* splitting of the silicon–nitrogen bond of Si(OH)<sub>2</sub>-NH in the Si(OH)<sub>2</sub>NH(SiH<sub>2</sub>NH) ring, a molecular model of silicon nitride, through H<sub>3</sub>O⁺-mediated acid hydrolysis in water, extra explicit waters: 3, etchant: 1 M, mechanism: associative, path: alternative to the lowest found: ωB97M-V/SMD//B3LYP-D4 (remark: this method missed its lab check; the vibrations don't confirm a saddle; ωB97M-V's Si-N barriers are far below those from measured etch rates) ΔG‡(25 °C, largest rise from reactants or any earlier minimum) 10.6 kJ/mol
* reaction SiF<sub>3</sub>-Si(SiH<sub>3</sub>)<sub>3</sub> + H2O (Si-Si cleavage, aqueous, Si cluster model), +3 explicit H2O, pure H2O, associative: LC-ωPBE-D3(BJ)/SMD//B3LYP-D4 (remark: this method missed its lab check) ΔG‡(25 °C, largest rise from reactants or any earlier minimum) 84.7 kJ/mol, log10 of the pseudo-first-order Eyring rate constant per bond in s⁻¹ at 25 °C in pure water -2.1
* aqueous Ge-H bond breaking on germanium (GeH(GeH<sub>3</sub>)<sub>2</sub>-H cluster) with HF as the etching species, direct reaction in 1 M etchant without forming an adduct, 3 extra explicit solvent waters: PBE0-D3(BJ)/SMD//B3LYP-D4 (remark: this method missed its lab check; ωB97M-V's barriers for Ge and SiGe are far above those from measured etch rates) ΔG‡(25 °C, largest rise from reactants or any earlier minimum) 141.1 kJ/mol, log10 of the Eyring rate constant per bond (s⁻¹) at 25 °C and 1 M etchant -11.9
* reaction in which HOCl in water oxidizes the silicon–germanium bond of the SiGe model cluster Si(GeH<sub>3</sub>)(OH)<sub>2</sub>-GeH<sub>3</sub>, explicit solvation by 3 extra waters, 1 molar etchant, oxidation in more than one elementary step: ωB97M-V/SMD//B3LYP-D4 (remark: this method missed its lab check; ωB97M-V's barriers for Ge and SiGe are far above those from measured etch rates) ΔG‡(25 °C, largest rise from reactants or any earlier minimum) 86.2 kJ/mol, log10 of the Eyring rate constant per bond (s⁻¹) at 25 °C and 1 M etchant -2.3, log_10 of the per-bond second-order Eyring rate constant (M⁻¹ s⁻¹) at 25 °C in the dilute limit -2.3
* H<sub>2</sub>SO<sub>4</sub>-induced splitting of the Si–N bond in a water-solvated silicon nitride cluster (Si(NH<sub>2</sub>)<sub>2</sub>F-NHSiH<sub>3</sub>), extra explicit H2O: 3, etchant: 1 mol/L, preassociated, mechanism: associative, path: alternative to lowest found: ωB97M-V/SMD//B3LYP-D4 (remark: this method missed its lab check; ωB97M-V's Si-N barriers are far below those from measured etch rates) ΔG‡(25 °C, largest rise from reactants or any earlier minimum) 38.3 kJ/mol
* Ge-H cleavage reaction between F⁻(aq) and the Ge(SiH<sub>3</sub>)(OH)<sub>2</sub>-H cluster model of SiGe, 3 additional explicit H₂O, etchant at 1 mol L⁻¹, associative reaction path: DLPNO-CCSD(T)/CBS//B3LYP-D4 plus ωB97M-V/SMD solvation (remark: this method missed its lab check; ωB97M-V's barriers for Ge and SiGe are far above those from measured etch rates) ΔG‡(25 °C, largest rise from reactants or any earlier minimum) 144.2 kJ/mol, log10 of the Eyring rate constant per bond (s⁻¹) at 25 °C and 1 M etchant -12.5
* splitting of the B–O bond of B(OH)<sub>2</sub>-OSi(OH)<sub>3</sub> (a molecular model of borosilicate glass) on reaction with H<sub>2</sub>SO<sub>4</sub> in water, explicit solvation by 3 extra waters, 1 molar etchant in preassociated form, associative channel: r2SCAN-D4/SMD//B3LYP-D4 (remark: this method missed its lab check) ΔG‡(25 °C, largest rise from reactants or any earlier minimum) 55.8 kJ/mol, log10 of the per-bond transition state theory rate in s⁻¹ at 25 °C with 1 M preformed etchant complex 3.0
* aqueous-phase Si–H bond breaking induced by F⁻ in the SiH(SiH<sub>3</sub>)<sub>2</sub>–H cluster representing Si, 1 further explicit water, etchant at 1 mol/L, associative path: r2SCAN-D4/SMD//B3LYP-D4 (remark: this method missed its lab check; with so few waters the separated reactants lie too high, so the etchant seems too reactive) ΔG‡(25 °C, largest rise from reactants or any earlier minimum) 66.1 kJ/mol, log10 of the Eyring rate constant per bond (s⁻¹) at 25 °C and 1 M etchant 1.2
* reaction Ge(OH)<sub>3</sub>-OH + F⁻ (Ge–O cleavage, aq), 3 additional explicit H₂O, etchant at 1 mol L⁻¹, associative reaction path: PBE0-D3(BJ)/SMD//B3LYP-D4 (remark: this method missed its lab check) ΔG‡(25 °C, largest rise from reactants or any earlier minimum) 66.6 kJ/mol, log10 of the Eyring rate constant per bond (s⁻¹) at 25 °C and 1 M etchant 1.1
* aqueous cleavage of the Si-F bond of Si(OSiH3)3-F (a cluster model of fluorinated SiO2) by water (helped by NH4⁺), extra explicit waters: 3, etchant: 1 M, mechanism: associative, path: alternative to the lowest found: ωB97M-V/SMD//B3LYP-D4 (remark: this method missed its lab check) ΔG‡(25 °C, largest rise from reactants or any earlier minimum) 86.3 kJ/mol
* aqueous cleavage of the Si-F bond of Si(OSiH3)(OH)2-F (a cluster model of fluorinated SiO2) by water, competing associative path, not the lowest found, 3 extra explicit waters, pure water: LC-ωPBE-D3(BJ)/SMD//B3LYP-D4 (remark: this method missed its lab check) ΔG‡(25 °C, largest rise from reactants or any earlier minimum) 72.3 kJ/mol
* hydrolysis of the Ge–Si bond in the SiGe cluster model GeF<sub>3</sub>-SiH<sub>3</sub> by H2O in aqueous solution, +3 explicit H2O, pure H2O, associative: LC-ωPBE-D3(BJ)/SMD//B3LYP-D4 (remark: this method missed its lab check; ωB97M-V's barriers for Ge and SiGe are far above those from measured etch rates) ΔG‡(25 °C, largest rise from reactants or any earlier minimum) 187.4 kJ/mol, log10 of the pseudo-first-order Eyring rate constant per bond in s⁻¹ at 25 °C in pure water -20.0
* scission of the Si-N bond of Si(OH)<sub>3</sub>-N(SiH<sub>3</sub>)<sub>2</sub> (a Si3N4 model cluster) by HF<sub>2</sub>⁻ in aqueous solution, extra explicit waters: 3, etchant: 1 M, mechanism: associative, path: alternative to the lowest found: ωB97M-V/SMD//B3LYP-D4 (remark: this method missed its lab check; ωB97M-V's Si-N barriers are far below those from measured etch rates) ΔG‡(25 °C, largest rise from reactants or any earlier minimum) 69.1 kJ/mol
* the aqueous oxidation of the Ge-Si bond of Ge(OH)3-SiH3 (a cluster model of SiGe) by HO2⁻, 3 further explicit waters, etchant at 1 mol/L, multistep oxidation: r2SCAN-D4/SMD//B3LYP-D4 (remark: this method missed its lab check; ωB97M-V's barriers for Ge and SiGe are far above those from measured etch rates) ΔG‡(25 °C, largest rise from reactants or any earlier minimum) 41.2 kJ/mol, log10 of the Eyring rate constant per bond (s⁻¹) at 25 °C and 1 M etchant 5.6
* the aqueous cleavage of the Si-Si bond of Si(OH)3-SiH3 (a cluster model of silicon) by HF with H3O⁺, 3 further explicit waters, etchant at 1 mol/L, its parts already together, an alternative to the lowest path found, associative path: ωB97M-V/SMD//B3LYP-D4 (remark: this method missed its lab check) ΔG‡(25 °C, largest rise from reactants or any earlier minimum) 98.0 kJ/mol
* H<sub>3</sub>O⁺-assisted cleavage of the Si–N bond of Si(NHSiH<sub>3</sub>)<sub>2</sub>(OH)-NHSiH<sub>3</sub> (a Si3N4 model cluster) by H<sub>3</sub>PO<sub>4</sub> in water, explicit solvation by 3 extra waters, 1 molar etchant in preassociated form, associative channel: LC-ωPBE-D3(BJ)/SMD//B3LYP-D4 (remark: this method missed its lab check; ωB97M-V's Si-N barriers are far below those from measured etch rates) ΔG‡(25 °C, largest rise from reactants or any earlier minimum) 30.0 kJ/mol, log10 of the per-bond transition state theory rate in s⁻¹ at 25 °C with 1 M preformed etchant complex 7.5
* aqueous cleavage of the In-O bond of In(OH)2(H2O)-OZn(OH)(H2O)2 (a cluster model of an oxide of In, Ga, Zn or Sn, such as IGZO or ITO) by HF2⁻, 3 extra explicit H2O, [etchant] = 1 M, incoming ligand coordinates to the metal first: PBE0-D3(BJ)/SMD//B3LYP-D4 (remark: this method missed its lab check; the metal has fewer neighbors than in many solids, so may react far more easily than its film; the metal may hold too few waters; ωB97M-V's barriers on metals are below measured ones; forms with a further bridge, which can be much lower, were left out) ΔG‡(25 °C, largest rise from reactants or any earlier minimum) 26.3 kJ/mol, log10 of the Eyring rate constant per bond (s⁻¹) at 25 °C and 1 M etchant 8.2
* Sn–O bond cleavage in Sn(OH)<sub>3</sub>-OSn(OH)<sub>3</sub> (a cluster model of SnO<sub>2</sub>) by F⁻ in aqueous solution, 3 extra explicit H2O, [etchant] = 1 M, incoming ligand coordinates to the metal first: r2SCAN-D4/SMD//B3LYP-D4 (remark: this method missed its lab check; another path, with a much lower barrier, may be taken instead; the metal has fewer neighbors than in many solids, so may react far more easily than its film; the metal may hold too few waters; ωB97M-V's barriers on metals are below measured ones; forms with a further bridge, which can be much lower, were left out) ΔG‡(25 °C, largest rise from reactants or any earlier minimum) 40.1 kJ/mol, log10 of the Eyring rate constant per bond (s⁻¹) at 25 °C and 1 M etchant 5.8
* aqueous oxidation of the Si-C bond of SiF3-CH3 (a cluster model of a low-k organosilicate) by HO2⁻, explicit solvation by 3 extra waters, 1 molar etchant, oxidation in more than one elementary step: ωB97M-V/C-PCM//B3LYP-D4 (remark: this method missed its lab check; B3LYP-D4 and ωB97M-V disagree, so the saddle may be misplaced; probably too high, as this functional overestimates saddles with a long O-O bond) Gibbs free energy barrier at 25 °C (largest rise from the reactants or any preceding minimum, including off-path minima) 139.0 kJ/mol, log10 of the Eyring rate constant per bond (s⁻¹) at 25 °C and 1 M etchant -11.5
* Ti–O bond cleavage in Ti(OH)<sub>3</sub>-OTi(OH)<sub>3</sub> (a cluster model of TiO<sub>2</sub>) by aqueous NH<sub>2</sub>OH attacking through its O atom, 3 additional explicit water molecules, 1 M etchant, alternative to the lowest pathway found, incoming group binds to the metal first: PBE0-D3(BJ)/SMD//B3LYP-D4 (remark: this method missed its lab check; the metal has fewer neighbors than in many solids, so may react far more easily than its film; the metal may hold too few waters; ωB97M-V's barriers on metals are below measured ones; forms with a further bridge, which can be much lower, were left out) ΔG‡(25 °C, largest rise from reactants or any earlier minimum) 44.0 kJ/mol
* Ga-O scission by HO<sub>2</sub>⁻(aq) (no O-O scission in the anion, Ga<sub>2</sub>O<sub>3</sub> modeled as the cluster Ga(OH)<sub>2</sub>(H<sub>2</sub>O)-OGa(OH)<sub>2</sub>(H<sub>2</sub>O)), 3 extra explicit H2O, [etchant] = 1 M, incoming ligand coordinates to the metal first: PBE0-D3(BJ)/SMD//B3LYP-D4 (remark: this method missed its lab check; the metal has fewer neighbors than in many solids, so may react far more easily than its film; the metal may hold too few waters; ωB97M-V's barriers on metals are below measured ones; forms with a further bridge, which can be much lower, were left out) ΔG‡(25 °C, largest rise from reactants or any earlier minimum) 47.7 kJ/mol, log10 of the Eyring rate constant per bond (s⁻¹) at 25 °C and 1 M etchant 4.4
* H<sub>3</sub>O⁺-assisted hydrolysis of Ti(OH)<sub>2</sub>F–OTi(OH)<sub>3</sub> (a cluster mimicking TiO<sub>2</sub>) at the Ti–O bond in water, hydrolysis in 1 M etchant with 3 extra explicit solvent waters: PBE0-D3(BJ)/SMD//B3LYP-D4 (remark: this method missed its lab check; the metal has fewer neighbors than in many solids, so may react far more easily than its film; the metal may hold too few waters; ωB97M-V's barriers on metals are below measured ones; forms with a further bridge, which can be much lower, were left out) ΔG‡(25 °C, largest rise from reactants or any earlier minimum) 36.9 kJ/mol, log10 of the Eyring rate constant per bond (s⁻¹) at 25 °C and 1 M etchant 6.3
* Si–O bond cleavage in Si(OH)F<sub>2</sub>-OSiH<sub>3</sub> (a cluster model of SiO<sub>2</sub>) by F⁻ in aqueous solution, 1 further explicit water, etchant at 1 mol/L, associative path: DLPNO-CCSD(T)/CBS//B3LYP-D4 plus ωB97M-V/SMD solvation (remark: this method missed its lab check; with so few waters the separated reactants lie too high, so the etchant seems too reactive) ΔG‡(25 °C, largest rise from reactants or any earlier minimum) 78.9 kJ/mol, log10 of the Eyring rate constant per bond (s⁻¹) at 25 °C and 1 M etchant -1.0
* aqueous InCl<sub>2</sub>(H<sub>2</sub>O)-AsH<sub>2</sub> + HCl reaction (In–As cleavage, InAs cluster model), 3 extra explicit H2O, [preassociated etchant] = 1 M, via initial coordination of the entering group to the metal: r2SCAN-D4/SMD//B3LYP-D4 (remark: this method missed its lab check; the metal has fewer neighbors than in many solids, so may react far more easily than its film; the metal may hold too few waters; ωB97M-V's barriers on metals are below measured ones) ΔG‡(25 °C, largest rise from reactants or any earlier minimum) 45.9 kJ/mol, log10 of the per-bond transition state theory rate in s⁻¹ at 25 °C with 1 M preformed etchant complex 4.8